crystal; space group; system; observed; method; remark; result
MgHgTe2; R3m; -; -; DFT (r2SCAN); -; computed direct band gap 0.599 eV
zinc gallium sulfide (ZnGa₂S₄); Aem2; -; ZnGa2S4 (defect chalcopyrite, I-4): density = 3.8 g/cm³ (structure assignment uncertain); DFT-PBE; -; "mass per unit volume 3.619 g/cm³; average nearest-neighbour interatomic distance 2.310 Å; unit cell dimension a 7.609 Å; cell length b 7.595 Å; unit-cell parameter c 10.58 Å"
indium gallium selenide (InGa₃Se₄); P3m1; -; -; r2SCAN+D3(BJ); -; average electron effective mass 0.14 m0
FeNi₂TeO₆; R3; (0001) in-plane biaxial strain of +2%, no out-of-plane cell relaxation; -; DFT-PBE; not the ground state; mean biaxial stress (tension positive) 7.248 GPa
magnesium indium aluminum oxide (MgInAlO₄); Imma; -; -; DFT-PBEsol; -; hole effective mass (harmonic mean over directions) 1.409 m0
lithium lead niobium oxide (Li₂PbNb₂O₇); I4/mmm; -; -; DFT-PBEsol; -; mean atomic volume 11.7 Å³ per atom
SnGe₂Si₃N₈; Pm; under 10 GPa; -; DFT (r2SCAN); doubtful; hole effective mass (harmonic mean over directions) 2.420 m0
Si₃GeN₄SeO; P1; -1.5% equibiaxial strain in (100); -; DFT (r2SCAN); -; mean atomic volume 12.7 Å³ per atom
Zr₃Ga₂ intermetallic; P4/mbm; -; -; PW91; doubtful: it includes the strain energy of another functional's geometry; E_f -0.54 eV/atom
NiCu intermetallic; Pm-3m; -; -; WC; -; "mean Fermi speed 2.147 10⁵ m/s; maximum site-projected spin moment 0.014 Bohr magnetons"
Sb₂S₃; -; sheet; -; WC; without LO-TO splitting; highest Γ-point phonon frequency 288 cm^-1
hafnium tin oxide (HfSn₃O₈); P-42m; under 6 GPa; -; DFT (r2SCAN); -; average electron effective mass 0.27 m0
NaBaIn2GaP4; P-42m; -4.5% uniaxial strain along [001]; -; PET-MAD-S 1.6 (machine-learned potential); -; "strain-induced change in total energy 5.989 meV/atom; uniaxial stress (tension positive) -1.479 GPa"
Pb₂SnSSe₂; Immm; ε = +1.5% along [100], all other strain components zero; -; DFT-PBEsol; -; computed Eg 0.00 eV
willemite-II Si₃N₄; I-43d; +0.8% uniaxial strain parallel to [001]; -; DFT-PBE; -; "strain-induced change in total energy 0.450 meV/atom; uniaxial stress (tension positive) 1.932 GPa"
diamond cubic Si; Fd-3m; -; smallest direct gap = 3.45 eV (low temperature); hybrid DFT (HSE06); -; computed direct band gap 3.310 eV